First-principles data

r²SCAN run on TiRuIrIn (space group F-43m, No. 216) finished: atomic volume = 15.5 Å³/atom
r²SCAN run on zinc hexafluorotitanate (space group C2/m, No. 12) (remark: doubtful) finished: electron effective mass m* = 5.88 m_e